First-principles data

compound	symmetry	case	method	remark	result
clean (001) face of TiSi2 in the C54 structure	-	N atom (bonded to 3 H, and to Ti of the surface) of intact adsorbed NH3, at a coverage of 0.64/nm²	r2SCAN+rVV10	the thin slab distorts; the surface is metastable, as it has a lower form	shortest N–H bond length 1.01 Å; largest bond length d(N–H) 1.02 Å; length of the N-Ti bond to the substrate 2.24 Å; vertical distance above the highest heavy atom of the adsorbate-free surface 2.3 Å
gas-phase reaction SiH3(NCO) → SiH2 + HNCO	-	-	transition-state theory on r2SCAN-D4//PBE0-D3(BJ)	not checked against measurements; the saddle lies below the separated products	log10 k_uni (s⁻¹) in the high-pressure limit at 200 °C -21.1; log10 k_uni (s⁻¹) in the high-pressure limit at 300 °C -15.0; log10 k_uni (s⁻¹) in the high-pressure limit at 400 °C -10.7
Si0.5Ge0.5(100)-(2×1), with one Cl on each dimer atom	-	etch step (*Si)SiCl3 → *SiCl + SiCl2(g) (SiCl2 leaving; once the site has reacted with 2 HCl), 1.22 nm² cell	ωB97M-V//r2SCAN+rVV10	r2SCAN+rVV10 missed its lab check on desorption; includes the strain of a crowded layer; one random arrangement of the alloy	reaction energy with the separated products as the final state 1.29 eV; product desorption energy 0.20 eV
cubic ruthenium monosilicide	#221	freestanding 0.62 nm (110) film, 3 monolayers, 300 K, transport along [1-10]	PBEsol + non-self-consistent spin-orbit coupling on rescaled r2SCAN geometries	not checked against measurements	ballistic-limit G/W (chemical potential shift Δμ = -0.2 eV) 6.81 G₀/nm; ballistic-limit G/W (chemical potential shift Δμ = -0.1 eV) 6.65 G₀/nm; ballistic-limit G/W (chemical potential shift Δμ = +0.1 eV) 5.74 G₀/nm; ballistic-limit G/W (chemical potential shift Δμ = +0.2 eV) 5.11 G₀/nm
an interstitial O2 molecule in amorphous In-Ga oxide (In:Ga = 1:1)	-	at a site beside a void where it rests at charge 0 as a triplet O2 molecule, with O bonded to no metal, and O bonded to no metal, Fermi level at the conduction band minimum, against O2 gas	r2SCAN meta-GGA	a learned potential made the glass; not checked against measurements, and a related check on crystals missed; without dispersion; one site in one model	formation energy in charge state 0 1.35 eV; formation energy in charge state -1 0.69 eV; formation energy in charge state -2 0.19 eV
diamond cubic silicon	-	substitutional N impurity paired with a substitutional Al impurity, charge -1, spin 1/2, about Cs symmetry, nucleus: Si with 4 Si at 2.33 to 2.35 Å, 2.33 Å from the atom with the most spin	r2SCAN on HSE06 geometries	the isotropic part lacks core polarization	²⁹Si a_iso 8.85 MHz; ²⁹Si dipolar hyperfine coupling T (A∥ = a_iso + 2T) -0.94 MHz
gaseous ZrF4(PH3)	-	-	PBE0-D3(BJ)	-	closest Zr-F separation between the central atom and its ligands 1.898 Å; max. Zr-F bond length (central atom to ligand) 1.908 Å; Zr-L bond length (L bound through P) 2.994 Å; IAO atomic charge at the Zr centre 1.88 e; Bader charge of the central Zr atom 2.76 e
OH-terminated amorphous TiO2 (4.1 OH nm⁻²)	-	reaction O-H* + HfCl4 → O-HfCl3* + HCl, lateral cell area 1.46 nm², under 10 Pa of gas	transition-state theory on rev-vdW-DF2//r2SCAN+rVV10	this method missed its lab check on sticking probabilities; one patch of a glass that a learned potential made; with estimated vibrations	lg(r_net / s⁻¹) per site, competing pathways excluded, T = 150 °C 4.2; lg(r_net / s⁻¹) per site, competing pathways excluded, T = 250 °C 4.1; lg(r_net / s⁻¹) per site, competing pathways excluded, T = 350 °C 4.1; lg(r_net / s⁻¹) per site, competing pathways excluded, T = 450 °C 4.0